formula	case	method	remark	result
NH adsorbed on the clean α-Al2O3(0001) surface	intact molecule, surface coverage 0.73 nm^-2	r2SCAN+rVV10	-	adsorbate charge state from Bader charge analysis (net charge, electron gain negative) -0.49 e; vacuum level shift ΔE_vac due to adsorption 0.08 eV; size of the Hirshfeld-partitioned spin moment on the adsorbed species 0.00 μ_B
SiF2 on unpassivated C54-TiSi2(001)	intact molecule, surface coverage 0.64 nm^-2	r2SCAN+rVV10	the thin slab distorts; the surface is metastable, as it has a lower form; a bond of the surface opens	adsorbate charge state from Bader charge analysis (net charge, electron gain negative) -0.86 e; change in work function on adsorption (ΔΦ) 0.34 eV
CH3 adsorbed on Mo(110) precovered with 12.5 C per nm²	1.12 nm² cell	rev-vdW-DF2	the surface itself rearranges; the layer rearranges into a lower form than its reference; an adsorbed state may be short-lived; may include a further rebuilding of the surface	sum of net atomic Bader charges over the adsorbate -0.48 e; ΔΦ_ads 0.06 eV; upper end of the adsorbate's harmonic vibrational spectrum 2963 cm^-1
HF adsorbed on Co(0001), with a full layer of H in fcc hollows	coverage 1.19 per nm², intact	r2SCAN+rVV10	-	adsorbate charge state from Bader charge analysis (net charge, electron gain negative) -0.04 e; change in work function on adsorption (ΔΦ) 0.79 eV; size of the Hirshfeld-partitioned spin moment on the adsorbed species 0.00 μ_B
CH3CH adsorbed on Al/Sc-terminated Al3Sc(111)	-	rev-vdW-DF2	-	sum of net atomic Bader charges over the adsorbate -1.36 e; work-function difference between the surface with and without the adsorbate, one adsorbate per 1.16 nm² -0.35 eV; upper end of the adsorbate's harmonic vibrational spectrum 2986 cm^-1
H2O adsorption on the pristine WC(0001) slab with W termination	intact molecule, surface coverage 1.14 nm^-2	r2SCAN+rVV10	-	adsorbate charge state from Bader charge analysis (net charge, electron gain negative) -0.01 e; change in work function on adsorption (ΔΦ) -0.67 eV
GaCl3 on hydroxyl-covered β-Ga2O3(010), terminal OH density 5.8 nm⁻², bridging OH density 5.8 nm⁻²	intact molecule, surface coverage 0.73 nm^-2	r2SCAN+rVV10	-	adsorbate charge state from Bader charge analysis (net charge, electron gain negative) -0.08 e; vacuum level shift ΔE_vac due to adsorption 0.64 eV
CH3NC(CH3)NCH adsorbed on the Ru (10-11) facet	-	rev-vdW-DF2	-	sum of net atomic Bader charges over the adsorbate -0.67 e; work-function difference between the surface with and without the adsorbate, one adsorbate per 0.93 nm² -1.40 eV; upper end of the adsorbate's harmonic vibrational spectrum 3069 cm^-1
SiH on (010)-oriented ScSi with a mixed Sc/Si terminating layer (crystal axes chosen so that c < a < b)	-	rev-vdW-DF2	the program warned about an electronic state	sum of net atomic Bader charges over the adsorbate -0.91 e; work-function difference between the surface with and without the adsorbate, one adsorbate per 1.16 nm² 0.47 eV; upper end of the adsorbate's harmonic vibrational spectrum 1449 cm^-1
acetylacetone (enol) adsorbed on hydroxylated wurtzite ZnO(0001), with 5.6 bridging OH per nm²	intact molecule, surface coverage 0.92 nm^-2	r2SCAN+rVV10	the slab has an unscreened polarization field; at best metastable, as a reacted form is lower in r2SCAN+rVV10; a bond of the surface opens	adsorbate charge state from Bader charge analysis (net charge, electron gain negative) -0.07 e; vacuum level shift ΔE_vac due to adsorption 0.90 eV
RuHCl3 on Al-terminated RuAl(100)	-	rev-vdW-DF2	-	sum of net atomic Bader charges over the adsorbate -2.69 e; work-function difference between the surface with and without the adsorbate, one adsorbate per 1.07 nm² 1.10 eV; upper end of the adsorbate's harmonic vibrational spectrum 1762 cm^-1
Mo((CH3)3CN)2(NH2) adsorbed on Mo/N-terminated β-Mo2N(001)	-	rev-vdW-DF2	the program warned about an electronic state	sum of net atomic Bader charges over the adsorbate -0.93 e; work-function difference between the surface with and without the adsorbate, one adsorbate per 1.62 nm² -0.89 eV; upper end of the adsorbate's harmonic vibrational spectrum 3420 cm^-1